Calculated properties

hybrid DFT (HSE06) predicts that SrRb$_{2}$O$_{2}$ in Pbcn has a magnetic moment per atom of 0.00 μB/atom.
DFT (r2SCAN) gives Ga$_{2}$Ir$_{5}$Ba$_{2}$ in R$\bar{3}$m a magnetic moment per atom of 0.00 μB/atom.
r2SCAN+rVV10 predicts that alpha-cuprous tetrachloroaluminate has a magnetic moment per atom of 0.00 μB/atom.
r2SCAN+rVV10 gives MoTa$_{5}$Te$_{4}$ in Cmmm a magnetic moment per atom of 0.00 μB/atom.
hybrid DFT (HSE06) predicts that Ba15AgW7ReO40 in Cm has a magnetic moment per atom of 0.00 μB/atom.
r2SCAN+rVV10 gives ZnBi$_{2}$F$_{12}$ in R$\bar{3}$ a magnetic moment per atom of 0.00 μB/atom.
r2SCAN+rVV10 predicts that bismuth disulfide in C2/m has a magnetic moment per atom of 0.00 μB/atom.
DFT (r2SCAN) gives CuPd$_{6}$Sc$_{8}$Ba$_{2}$Sb$_{8}$S$_{2}$ in P$\bar{4}$m2 a magnetic moment per atom of 0.00 μB/atom.
DFT (r2SCAN) predicts that Ag3BiAl4O12 in Im-3 has a magnetic moment per atom of 0.00 μB/atom.
r2SCAN+rVV10 predicts that La$_{2}$Sr$_{2}$Se$_{5}$ in P$\bar{3}$m1 has a magnetic moment per atom of 0.00 μB/atom.
DFT (r2SCAN) gives lithium calcium orthosilicate in I$\bar{4}$2m a magnetic moment per atom of 0.00 μB/atom.
DFT (r2SCAN) predicts that Ti$_{3}$ScC$_{3}$N in P4/nmm has a magnetic moment per atom of 0.00 μB/atom.
DFT (r2SCAN) gives anti-bixbyite triberyllium dinitride a magnetic moment per atom of 0.00 μB/atom.
DFT (LDA) predicts that HgPd$_{5}$ in C2/m has a magnetic moment per atom of 0.00 μB/atom.
DFT (r2SCAN) predicts that Sn$_{4}$Na$_{8}$O$_{11}$ in P1 has a magnetic moment per atom of 0.00 μB/atom.
DFT (r2SCAN) gives RuPdF$_{6}$ in R$\bar{3}$ (remark: the magnetic order is undecided) a magnetic moment per atom of 0.00 μB/atom.
r2SCAN+U predicts that Mn35Sb2O40 in P-1 has a magnetic moment per atom of 0.06 μB/atom.
rev-vdW-DF2 predicts that Al$_{2}$Te$_{5}$ in C2/m has a magnetic moment per atom of 0.00 μB/atom.
r2SCAN+U predicts that Ge$_{2}$VO$_{6}$ in P4$_{2}$/mnm has a magnetic moment per atom of 0.00 μB/atom.
DFT (r2SCAN) gives Ta4Ni3Os3Rh2 in Pm a magnetic moment per atom of 0.00 μB/atom.
DFT (r2SCAN) gives Ni7Cu5 in P63 (remark: the magnetic order is undecided) a magnetic moment per atom of 0.00 μB/atom.
DFT (r2SCAN) predicts that TlCd$_{2}$O$_{5}$B in P2/m has a magnetic moment per atom of 0.00 μB/atom.
r2SCAN+U+rVV10 predicts that TcCuO$_{4}$ in Fd$\bar{3}$m has a magnetic moment per atom of 0.00 μB/atom.
DFT (r2SCAN) predicts that CuIrNi$_{6}$ in Cmmm has a magnetic moment per atom of 0.57 μB/atom.